{"formula": "C3H14F2N2O13S2U2", "sg": "P21", "xc": "r2SCAN+rVV10", "shortest H–O distance [Å]": 0.97, "shortest N–H distance [Å]": 1.02, "shortest H–C distance [Å]": 1.09, "shortest O–S distance [Å]": 1.46, "shortest U–O distance [Å]": 1.76, "shortest H–F distance [Å]": 2.12}
{"formula": "CaGe(SO4)3", "sg": "R3c", "xc": "r2SCAN with spin–orbit coupling", "valence-band spin splitting [meV]": 0.00, "spin-splitting energy ΔE (CB) [meV]": 0.00}
{"formula": "Pr2Pd2Pb", "sg": "P4/mbm", "xc": "r2SCAN meta-GGA", "CIELAB lightness L*": 74, "a* (CIELAB colour)": 3, "CIE b*": -7, "chroma C*": 7}
{"formula": "ordered VW0.2Mo0.8", "sg": "P4/mmm", "xc": "r2SCAN meta-GGA", "volume-normalized absorption cross section of a small nanosphere in water (400–700 nm) [μm²/μm³]": 10, "volume-normalized absorption cross section of a small nanosphere in water (700–1350 nm) [μm²/μm³]": 4.2}